Relaxed structures from a DFT study of Y on Al's site at the threading edge (a-type) dislocation in AlN (P63mc)

They can include metastable forms and reference structures, such as a clean host or a free molecule. Learned potentials proposed many of the starting structures, and made any amorphous part.

The defect in the dipole's cell (Al339N340Y), relaxed in r2SCAN:
680
Lattice="26.4386 0 -0.0002 1.6211 26.9622 -0.0001 0 0 9.9566" pbc="T T T"
Al 20.933 19.042 0.013
Al 23.445 19.029 0.017
N 8.98 9.06 1.822
N 22.187 16.199 1.838
N 20.85 19.016 1.848
N 18.92 0.196 1.899
N 22.19 0.17 1.898
N 25.502 0.285 1.896
N 2.381 0.436 1.896
N 15.607 0.361 1.898
N 12.29 0.549 1.899
N 5.701 0.598 1.898
N 8.995 0.657 1.9
N 20.57 2.828 1.893
N 23.809 2.844 1.895
N 17.325 2.9 1.896
N 0.649 2.951 1.895
N 3.964 3.112 1.897
N 14.028 3.067 1.898
N 7.325 3.309 1.901
N 10.677 3.285 1.901
N 19.008 5.518 1.892
N 22.189 5.485 1.89
N 25.38 5.532 1.892
N 15.803 5.631 1.897
N 2.171 5.66 1.897
N 12.526 5.843 1.905
N 5.467 5.876 1.906
N 8.985 6.246 1.932
N 20.658 8.187 1.883
N 23.724 8.189 1.883
N 17.612 8.279 1.883
N 26.778 8.288 1.883
N 3.336 8.479 1.88
N 14.624 8.458 1.881
N 11.749 8.736 1.858
N 6.205 8.766 1.856
N 19.206 10.947 1.875
N 22.19 10.881 1.874
N 25.176 10.947 1.875
N 1.682 11.138 1.877
N 16.266 11.132 1.878
N 4.585 11.387 1.872
N 13.366 11.37 1.873
N 7.483 11.626 1.858
N 10.476 11.619 1.858
N 20.71 13.596 1.865
N 23.667 13.593 1.864
N 17.797 13.8 1.875
N 26.584 13.796 1.874
N 3.052 14.041 1.877
N 14.892 14.037 1.877
N 5.982 14.245 1.871
N 11.969 14.241 1.872
N 8.977 14.313 1.87
N 19.306 16.439 1.867
N 25.069 16.426 1.865
N 1.518 16.701 1.878
N 16.419 16.71 1.879
N 4.464 16.89 1.877
N 13.479 16.894 1.878
N 7.465 16.988 1.877
N 10.485 16.989 1.877
N 23.522 19.011 1.852
N 26.33 19.35 1.876
N 18.038 19.369 1.878
N 2.858 19.523 1.88
N 15.076 19.541 1.881
N 5.899 19.636 1.882
N 12.045 19.646 1.882
N 8.974 19.679 1.882
N 20.132 21.946 1.867
N 24.217 21.929 1.865
N 16.954 22.103 1.895
N 27.401 22.065 1.894
N 4.183 22.22 1.891
N 7.382 22.311 1.89
N 10.567 22.324 1.89
N 13.752 22.254 1.892
N 22.171 24.418 1.908
N 18.791 24.634 1.898
N 25.555 24.594 1.897
N 2.427 24.737 1.895
N 15.49 24.806 1.897
N 5.718 24.886 1.895
N 12.223 24.938 1.896
N 8.977 24.965 1.895
Y 22.177 20.863 2.285
Al 22.184 17.928 2.438
Al 18.513 21.127 2.449
Al 25.834 21.103 2.448
Al 18.937 2.008 2.473
Al 22.188 1.981 2.473
Al 25.47 2.078 2.475
Al 2.337 2.228 2.476
Al 15.645 2.16 2.475
Al 5.672 2.402 2.476
Al 12.322 2.357 2.476
Al 8.997 2.473 2.475
Al 20.59 4.627 2.476
Al 23.793 4.642 2.476
Al 0.583 4.742 2.478
Al 17.383 4.7 2.477
Al 3.857 4.9 2.48
Al 14.127 4.86 2.48
Al 7.225 5.104 2.497
Al 10.785 5.077 2.502
Al 19.105 7.315 2.48
Al 22.191 7.281 2.479
Al 25.282 7.327 2.48
Al 16.05 7.426 2.482
Al 1.91 7.45 2.483
Al 4.903 7.639 2.485
Al 13.059 7.613 2.485
Al 7.716 7.943 2.494
Al 10.227 7.918 2.49
Al 20.68 9.976 2.478
Al 23.701 9.979 2.478
Al 17.682 10.073 2.479
Al 26.704 10.082 2.479
Al 3.217 10.275 2.478
Al 14.736 10.259 2.478
Al 6.114 10.539 2.475
Al 11.837 10.515 2.474
Al 8.977 10.76 2.473
Al 19.203 12.728 2.476
Al 22.188 12.658 2.474
Al 25.176 12.728 2.476
Al 1.669 12.933 2.476
Al 16.276 12.928 2.477
Al 4.578 13.174 2.476
Al 13.37 13.161 2.476
Al 7.495 13.377 2.478
Al 10.457 13.371 2.478
Al 20.692 15.358 2.47
Al 23.68 15.353 2.47
Al 17.791 15.589 2.475
Al 26.585 15.582 2.475
Al 3.047 15.833 2.477
Al 14.895 15.833 2.477
Al 5.989 16.019 2.478
Al 11.958 16.016 2.478
Al 8.975 16.083 2.478
Al 19.369 18.221 2.467
Al 25 18.206 2.466
Al 1.428 18.496 2.475
Al 16.504 18.507 2.476
Al 4.408 18.674 2.476
Al 13.532 18.679 2.477
Al 7.447 18.768 2.476
Al 10.501 18.77 2.477
Al 2.619 21.297 2.468
Al 15.306 21.318 2.469
Al 5.807 21.418 2.472
Al 12.137 21.43 2.473
Al 8.977 21.463 2.473
Al 20.392 23.696 2.454
Al 23.949 23.676 2.455
Al 27.253 23.848 2.466
Al 17.094 23.892 2.467
Al 4.107 24.004 2.471
Al 13.824 24.044 2.472
Al 7.363 24.1 2.473
Al 10.591 24.115 2.473
Al 22.172 26.27 2.467
Al 18.847 26.426 2.472
Al 25.496 26.38 2.473
Al 2.375 26.526 2.473
Al 15.533 26.605 2.472
Al 5.692 26.68 2.473
Al 12.242 26.739 2.473
Al 8.978 26.765 2.473
N 7.687 7.848 4.344
N 10.26 7.831 4.344
N 8.976 10.729 4.33
N 20.685 15.338 4.349
N 23.686 15.334 4.348
N 22.183 17.898 4.299
N 24.99 18.188 4.347
N 18.934 2.028 4.385
N 22.191 2.001 4.384
N 25.469 2.098 4.384
N 15.645 2.179 4.387
N 2.337 2.255 4.386
N 5.675 2.428 4.391
N 12.317 2.381 4.391
N 8.996 2.496 4.391
N 20.592 4.639 4.38
N 17.386 4.713 4.382
N 23.792 4.656 4.38
N 0.579 4.758 4.382
N 3.852 4.921 4.387
N 14.132 4.877 4.387
N 7.236 5.133 4.395
N 10.766 5.11 4.394
N 19.11 7.312 4.372
N 22.191 7.282 4.372
N 25.278 7.327 4.372
N 1.895 7.442 4.37
N 16.064 7.416 4.371
N 4.87 7.613 4.364
N 13.09 7.586 4.365
N 20.678 9.967 4.366
N 23.703 9.97 4.366
N 17.677 10.058 4.367
N 26.709 10.068 4.367
N 14.731 10.238 4.367
N 3.221 10.255 4.366
N 6.117 10.509 4.355
N 11.833 10.486 4.357
N 22.188 12.644 4.359
N 19.192 12.711 4.362
N 25.187 12.712 4.361
N 1.682 12.913 4.366
N 16.263 12.908 4.367
N 13.356 13.139 4.364
N 4.591 13.152 4.363
N 7.502 13.357 4.354
N 10.449 13.35 4.354
N 17.784 15.573 4.364
N 26.593 15.566 4.362
N 3.056 15.815 4.367
N 14.886 15.813 4.368
N 5.995 16.006 4.364
N 11.951 16.002 4.365
N 8.975 16.072 4.363
N 19.383 18.208 4.35
N 1.416 18.48 4.369
N 16.516 18.491 4.37
N 4.403 18.668 4.372
N 13.537 18.671 4.372
N 7.446 18.766 4.372
N 10.502 18.767 4.372
N 18.572 21.121 4.398
N 25.772 21.096 4.399
N 2.596 21.305 4.387
N 15.33 21.323 4.387
N 5.801 21.428 4.381
N 12.145 21.437 4.381
N 8.977 21.472 4.38
N 20.455 23.69 4.384
N 23.878 23.667 4.384
N 17.107 23.908 4.387
N 27.237 23.867 4.386
N 4.103 24.026 4.385
N 7.363 24.12 4.383
N 10.593 24.132 4.383
N 13.828 24.061 4.385
N 22.171 26.298 4.385
N 18.854 26.436 4.39
N 25.486 26.389 4.389
N 2.374 26.552 4.386
N 15.532 26.627 4.388
N 5.694 26.706 4.387
N 8.979 26.788 4.387
N 12.241 26.761 4.387
N 22.199 20.734 4.79
Al 12.538 5.85 4.941
Al 5.451 5.884 4.939
Al 8.979 6.304 4.862
Al 8.979 9.001 4.943
Al 18.917 0.225 4.961
Al 22.193 0.199 4.961
Al 25.499 0.305 4.964
Al 15.607 0.38 4.963
Al 2.381 0.463 4.963
Al 5.702 0.621 4.962
Al 12.287 0.571 4.961
Al 8.994 0.677 4.961
Al 20.57 2.848 4.962
Al 17.324 2.922 4.961
Al 23.811 2.866 4.962
Al 0.647 2.974 4.962
Al 3.962 3.138 4.96
Al 14.029 3.088 4.96
Al 7.324 3.333 4.954
Al 10.676 3.312 4.953
Al 19.012 5.529 4.961
Al 22.19 5.497 4.962
Al 25.377 5.545 4.961
Al 15.813 5.641 4.957
Al 2.159 5.672 4.957
Al 20.659 8.186 4.965
Al 23.724 8.189 4.965
Al 17.616 8.272 4.966
Al 26.775 8.284 4.965
Al 14.63 8.443 4.966
Al 3.328 8.464 4.965
Al 6.209 8.729 4.957
Al 11.746 8.7 4.957
Al 19.2 10.936 4.967
Al 22.19 10.873 4.967
Al 25.182 10.938 4.967
Al 1.691 11.122 4.966
Al 16.257 11.114 4.966
Al 13.354 11.347 4.964
Al 4.596 11.364 4.964
Al 7.493 11.598 4.962
Al 10.464 11.589 4.962
Al 20.705 13.584 4.967
Al 23.672 13.581 4.967
Al 17.786 13.784 4.966
Al 26.594 13.78 4.966
Al 3.066 14.02 4.966
Al 14.878 14.015 4.966
Al 5.994 14.226 4.966
Al 11.956 14.22 4.966
Al 8.977 14.297 4.964
Al 22.187 16.196 4.962
Al 19.312 16.427 4.966
Al 25.064 16.413 4.966
Al 1.522 16.681 4.967
Al 16.416 16.688 4.967
Al 4.469 16.875 4.969
Al 13.474 16.877 4.969
Al 7.467 16.978 4.968
Al 10.482 16.978 4.968
Al 20.913 18.988 4.985
Al 23.467 18.976 4.981
Al 18.076 19.339 4.975
Al 26.29 19.32 4.975
Al 2.838 19.512 4.973
Al 15.095 19.527 4.973
Al 5.893 19.633 4.97
Al 12.051 19.641 4.97
Al 8.975 19.678 4.969
Al 20.246 21.927 5.027
Al 24.073 21.896 5.018
Al 16.987 22.112 4.973
Al 27.363 22.077 4.972
Al 4.171 22.232 4.968
Al 7.38 22.323 4.966
Al 10.57 22.334 4.966
Al 13.763 22.262 4.968
Al 22.171 24.479 4.956
Al 18.806 24.632 4.967
Al 25.534 24.588 4.967
Al 2.421 24.758 4.965
Al 15.494 24.823 4.965
Al 5.717 24.907 4.965
Al 8.978 24.983 4.964
Al 12.223 24.954 4.964
N 11.75 8.735 6.836
N 6.205 8.766 6.834
N 8.98 9.06 6.8
N 7.483 11.627 6.836
N 10.476 11.619 6.837
N 20.714 13.608 6.843
N 23.663 13.604 6.843
N 5.981 14.246 6.85
N 8.978 14.313 6.848
N 22.187 16.24 6.82
N 19.323 16.467 6.847
N 25.054 16.452 6.845
N 20.891 19.111 6.821
N 23.489 19.096 6.818
N 18.921 0.199 6.876
N 22.189 0.172 6.875
N 15.614 0.349 6.877
N 25.493 0.272 6.875
N 2.378 0.432 6.875
N 12.292 0.546 6.878
N 5.7 0.596 6.877
N 8.995 0.656 6.878
N 20.57 2.828 6.873
N 23.809 2.843 6.873
N 0.646 2.947 6.874
N 17.325 2.9 6.874
N 3.963 3.111 6.876
N 14.031 3.063 6.877
N 7.325 3.308 6.88
N 10.678 3.284 6.879
N 19.008 5.519 6.87
N 22.189 5.486 6.869
N 25.38 5.532 6.871
N 15.804 5.632 6.876
N 2.17 5.659 6.876
N 12.527 5.842 6.883
N 5.466 5.875 6.884
N 8.985 6.246 6.91
N 20.658 8.188 6.861
N 23.724 8.191 6.861
N 17.613 8.281 6.862
N 26.777 8.29 6.862
N 3.335 8.479 6.858
N 14.624 8.459 6.859
N 22.19 10.885 6.852
N 19.208 10.951 6.854
N 25.174 10.952 6.854
N 1.68 11.141 6.856
N 16.268 11.135 6.857
N 4.584 11.387 6.85
N 13.366 11.371 6.851
N 17.802 13.81 6.854
N 26.579 13.805 6.853
N 3.05 14.042 6.855
N 14.894 14.039 6.855
N 11.97 14.241 6.85
N 1.513 16.703 6.855
N 16.425 16.712 6.856
N 4.461 16.89 6.856
N 13.483 16.894 6.856
N 7.464 16.988 6.855
N 10.486 16.989 6.855
N 26.313 19.347 6.852
N 18.056 19.368 6.853
N 2.847 19.522 6.859
N 15.087 19.539 6.86
N 5.896 19.635 6.861
N 12.049 19.646 6.861
N 8.974 19.678 6.861
Al 22.199 20.652 6.898
N 24.008 21.845 6.889
N 20.327 21.866 6.886
N 16.996 22.094 6.876
N 27.358 22.056 6.875
N 4.172 22.217 6.87
N 7.38 22.31 6.869
N 10.569 22.323 6.869
N 13.763 22.251 6.871
N 22.17 24.452 6.874
N 18.824 24.596 6.879
N 25.519 24.551 6.878
N 2.417 24.728 6.874
N 15.5 24.798 6.876
N 5.715 24.883 6.873
N 12.226 24.935 6.874
N 8.977 24.964 6.873
Al 22.186 17.973 7.446
Al 24.968 18.236 7.448
Al 19.405 18.256 7.448
Al 18.575 21.109 7.433
Al 25.774 21.083 7.432
Al 2.6 21.295 7.446
Al 15.326 21.316 7.447
Al 23.868 23.639 7.446
Al 20.468 23.66 7.445
Al 27.235 23.839 7.449
Al 17.111 23.883 7.449
Al 22.172 26.279 7.448
Al 18.86 26.405 7.448
Al 25.482 26.357 7.448
Al 18.935 2.009 7.452
Al 22.19 1.981 7.452
Al 25.466 2.071 7.453
Al 2.335 2.225 7.454
Al 15.649 2.154 7.453
Al 5.672 2.401 7.454
Al 12.323 2.354 7.454
Al 8.997 2.472 7.454
Al 20.59 4.627 7.454
Al 23.793 4.642 7.455
Al 0.582 4.74 7.456
Al 17.382 4.7 7.455
Al 3.857 4.899 7.458
Al 14.129 4.858 7.458
Al 7.225 5.104 7.475
Al 10.786 5.075 7.48
Al 19.105 7.316 7.458
Al 22.191 7.282 7.457
Al 25.282 7.328 7.458
Al 16.05 7.427 7.461
Al 1.909 7.45 7.461
Al 4.902 7.64 7.463
Al 13.06 7.613 7.463
Al 7.716 7.943 7.472
Al 10.227 7.918 7.468
Al 20.681 9.979 7.457
Al 23.701 9.981 7.457
Al 17.684 10.076 7.458
Al 26.703 10.084 7.458
Al 3.215 10.277 7.457
Al 14.737 10.261 7.456
Al 6.113 10.539 7.453
Al 11.838 10.516 7.452
Al 8.977 10.76 7.451
Al 19.207 12.735 7.455
Al 22.188 12.662 7.453
Al 25.172 12.734 7.455
Al 1.664 12.938 7.455
Al 16.281 12.934 7.455
Al 4.576 13.175 7.454
Al 13.371 13.162 7.454
Al 7.495 13.377 7.456
Al 10.458 13.371 7.456
Al 20.701 15.373 7.451
Al 23.672 15.368 7.45
Al 17.804 15.604 7.454
Al 26.574 15.596 7.454
Al 3.042 15.835 7.455
Al 14.9 15.834 7.455
Al 5.987 16.02 7.456
Al 11.961 16.017 7.457
Al 8.975 16.084 7.456
Al 1.414 18.496 7.455
Al 16.519 18.508 7.456
Al 4.402 18.675 7.455
Al 13.539 18.68 7.455
Al 7.446 18.769 7.455
Al 10.503 18.77 7.455
Al 5.802 21.417 7.45
Al 12.143 21.429 7.451
Al 8.977 21.463 7.452
Al 4.102 24.002 7.45
Al 13.829 24.041 7.451
Al 7.362 24.1 7.451
Al 10.593 24.114 7.452
Al 2.371 26.519 7.452
Al 15.537 26.599 7.451
Al 5.69 26.678 7.451
Al 12.244 26.738 7.452
Al 8.978 26.764 7.452
N 25.278 7.327 9.35
N 1.895 7.442 9.348
N 16.064 7.416 9.349
N 4.87 7.614 9.342
N 13.09 7.587 9.343
N 7.687 7.848 9.323
N 10.26 7.831 9.322
N 20.678 9.968 9.344
N 23.703 9.971 9.344
N 17.677 10.059 9.345
N 26.709 10.069 9.345
N 14.731 10.239 9.345
N 3.22 10.256 9.344
N 6.117 10.509 9.333
N 11.833 10.486 9.335
N 8.976 10.729 9.309
N 22.188 12.646 9.337
N 19.193 12.713 9.339
N 25.185 12.714 9.339
N 1.68 12.916 9.344
N 16.265 12.911 9.344
N 13.357 13.139 9.343
N 4.59 13.153 9.342
N 7.502 13.357 9.332
N 10.449 13.35 9.332
N 20.687 15.342 9.325
N 23.684 15.338 9.324
N 17.791 15.581 9.34
N 26.586 15.573 9.339
N 3.053 15.816 9.345
N 14.888 15.813 9.346
N 5.994 16.006 9.342
N 11.952 16.002 9.343
N 8.975 16.072 9.341
N 22.185 17.911 9.288
N 19.403 18.227 9.323
N 24.968 18.207 9.322
N 1.41 18.481 9.348
N 16.522 18.491 9.349
N 4.401 18.668 9.35
N 7.446 18.766 9.35
N 10.503 18.767 9.35
N 18.934 2.028 9.364
N 22.191 2.001 9.363
N 25.468 2.098 9.361
N 15.646 2.179 9.364
N 2.337 2.255 9.364
N 5.675 2.428 9.369
N 12.317 2.381 9.369
N 8.996 2.495 9.37
N 20.592 4.639 9.358
N 17.386 4.713 9.36
N 23.793 4.656 9.358
N 0.578 4.758 9.359
N 3.852 4.921 9.365
N 14.132 4.877 9.365
N 7.236 5.133 9.373
N 10.766 5.11 9.372
N 19.11 7.312 9.35
N 22.191 7.282 9.35
N 13.539 18.671 9.35
N 18.577 21.116 9.358
N 25.768 21.091 9.357
N 2.593 21.305 9.361
N 15.333 21.323 9.362
N 5.8 21.428 9.359
N 12.146 21.437 9.359
N 8.977 21.472 9.357
N 20.463 23.697 9.364
N 23.871 23.677 9.364
N 17.109 23.907 9.366
N 27.235 23.866 9.364
N 4.103 24.026 9.362
N 7.363 24.12 9.361
N 10.593 24.132 9.361
N 13.829 24.061 9.363
N 22.171 26.299 9.371
N 18.855 26.434 9.363
N 25.485 26.388 9.362
N 2.373 26.551 9.363
N 15.532 26.626 9.366
N 5.693 26.706 9.365
N 8.979 26.788 9.365
N 12.241 26.761 9.365
N 22.19 20.744 9.7
Al 8.979 6.304 9.84
Al 18.916 0.223 9.939
Al 22.194 0.198 9.938
Al 25.498 0.304 9.939
Al 15.608 0.379 9.939
Al 2.381 0.463 9.941
Al 5.702 0.621 9.94
Al 12.288 0.571 9.939
Al 8.994 0.677 9.939
Al 20.571 2.847 9.94
Al 17.324 2.922 9.939
Al 23.812 2.866 9.94
Al 0.647 2.974 9.939
Al 3.962 3.138 9.938
Al 14.029 3.088 9.937
Al 7.324 3.333 9.932
Al 10.676 3.312 9.931
Al 19.012 5.529 9.939
Al 22.19 5.497 9.94
Al 25.377 5.545 9.939
Al 15.813 5.641 9.935
Al 2.159 5.672 9.935
Al 12.538 5.85 9.919
Al 5.451 5.884 9.917
Al 20.659 8.186 9.943
Al 23.724 8.19 9.943
Al 17.616 8.273 9.944
Al 26.774 8.284 9.943
Al 14.63 8.443 9.943
Al 3.328 8.465 9.943
Al 6.209 8.729 9.935
Al 11.746 8.7 9.935
Al 8.979 9.001 9.921
Al 19.2 10.937 9.945
Al 22.19 10.874 9.945
Al 25.181 10.939 9.945
Al 1.69 11.123 9.944
Al 16.258 11.116 9.944
Al 13.354 11.347 9.942
Al 4.596 11.364 9.942
Al 7.493 11.598 9.94
Al 10.464 11.589 9.94
Al 20.705 13.588 9.945
Al 23.671 13.585 9.945
Al 17.788 13.788 9.943
Al 26.592 13.785 9.943
Al 3.065 14.02 9.944
Al 14.879 14.015 9.944
Al 5.994 14.226 9.944
Al 11.956 14.22 9.944
Al 8.977 14.297 9.942
Al 22.187 16.205 9.938
Al 19.32 16.441 9.942
Al 25.056 16.427 9.942
Al 1.519 16.682 9.946
Al 16.419 16.689 9.946
Al 4.468 16.875 9.947
Al 13.476 16.877 9.947
Al 7.466 16.978 9.946
Al 10.483 16.978 9.946
Al 2.835 19.513 9.949
Al 15.099 19.528 9.949
Al 5.892 19.633 9.947
Al 12.052 19.641 9.947
Al 8.975 19.678 9.946
Al 24.045 21.88 9.946
Al 16.993 22.109 9.945
Al 27.358 22.074 9.945
Al 4.17 22.231 9.944
Al 7.38 22.323 9.944
Al 10.57 22.334 9.944
Al 13.764 22.261 9.944
Al 22.171 24.473 9.938
Al 18.811 24.629 9.94
Al 25.53 24.586 9.94
Al 2.421 24.757 9.943
Al 15.494 24.822 9.942
Al 5.717 24.907 9.943
Al 8.978 24.983 9.942
Al 12.224 24.954 9.942
Al 18.086 19.341 9.952
Al 26.281 19.323 9.951
Al 20.283 21.906 9.95
